Simulation summary

According to DFT (r2SCAN), the Al3AuLa3Si2(10-10) surface (P-62m, hexagonal) (18.7-Å-thick slab) has a work function of 2.35 eV. According to DFT (r2SCAN), Pt substituting for Ni in LaNiCuGa (R3m) (1 in 8) has a density of states within about 0.4 eV of the Fermi level of 0.673 states/eV per atom. According to hybrid DFT (HSE06), a neutral V_Ni center in GaMgNiRu (F-43m, cubic) (supercell size: 32 atoms, reference: pure elements) (remark: doubtful: it includes the strain energy of another functional's geometry) has a defect formation energy of 1.52 eV. At the DFT (PBEsol) level, an In_Sc center (next to 3 As and 2 S) in As4S3Sc8 (C2/m, monoclinic) (6.25% In substitution) shows a density of states within about 0.4 eV of the Fermi level of 0.407 states/eV per atom. At the DFT (PBEsol) level, Hf3Pt2Sc (Pmc21, orthorhombic) shows a density of states within about 0.4 eV of the Fermi level of 0.648 states/eV per atom, a shear modulus (Hill average) of 47.48 GPa, a Young's modulus (Hill average) of 128.1 GPa, a Poisson's ratio (Hill average) of 0.348, a longitudinal speed of sound in a polycrystal of 3.878 km/s and a transverse speed of sound in a polycrystal of 1.871 km/s. According to DFT (r2SCAN), Hf2MnO3 (P-62c) has a volume of 12.1 Å³/atom. According to hybrid DFT (HSE06), NiPt2Ti3 (P21/m, monoclinic) (remark: doubtful: it includes the strain energy of another functional's geometry) has an energy of formation of -0.82 eV/atom. At the r2SCAN+rVV10 level, the Cr2Mg2O7(110) surface (C2/m, monoclinic) (4.9-Å-thick slab) shows a largest spin moment on one atom of 0.845 μB. According to DFT (r2SCAN), a neutral O interstitial in MgSnFeF6 (C2) (27-atom cell) has a net spin moment of the cell of 14 μB and a largest spin moment on one atom of 4.010 μB. At the hybrid DFT (HSE06) level, a Ca_Cu center in stannite copper cadmium tin sulfide (I-42m, tetragonal) (1/8 substitution) (remark: doubtful) shows a calculated widest gap near the Fermi level of 0.951 eV. Measurements on undoped Cu2CdSnS4 (stannite, I-42m) find a band gap of 1.29 eV (direct). At the hybrid DFT (HSE06) level, Zn substituting for Si in TaMn2Si (Fm-3m) (1 in 8) (remark: doubtful: it includes the strain energy of another functional's geometry) shows a substitution energy of 1.11 eV. According to N12, W substituting for Sc in ScCu2Al (Fm-3m) (1 in 8) (remark: doubtful: it includes the strain energy of another functional's geometry) has a substitution energy of 2.11 eV. At the DFT (PBEsol) level, a N_O center (site 5 of 8) in AlNb2O8Sc (Cm, monoclinic) (1/32 substitution) shows a calculated gap between filled and empty levels of 0.456 eV. According to r2SCAN+SOC, an I_Te center in Th3P4-type La3Te4 (1/16 substitution) (remark: doubtful: it includes the strain energy of another functional's geometry) has a substitution energy of 0.81 eV. At the hybrid DFT (HSE06) level, the CuHf4P(101) surface (P4/mcc, tetragonal) (8.1-Å-thick slab) (remark: doubtful: it includes the strain energy of another functional's geometry) shows a surface energy of 1.89 J/m2. According to OFR2, VNi5 (Cmmm) has a density of states within about 0.2 eV of the Fermi level of 1.107 states/eV per atom.